Crystal & Functional & Remark & Forward activation energy from the local minimum immediately preceding the transition state [eV] & Activation energy for the back reaction from the local minimum just after the saddle point [eV] \\
\hline
the reaction cyclo[CCCHCHCHCH]* → CCHCHCHCHC* on Ru(10-15) & non-spin-polarized r²SCAN+rVV10//rev-vdW-DF2 & the same calculation in rev-vdW-DF2 missed its lab check; these minima needn't be the lowest & 0.538 & 1.291 \\
SiF* → F* + Si* on Mo(110) & non-spin-polarized r²SCAN+rVV10//rev-vdW-DF2 & the same calculation in rev-vdW-DF2 missed its lab check; these minima needn't be the lowest & 1.199 & 1.026 \\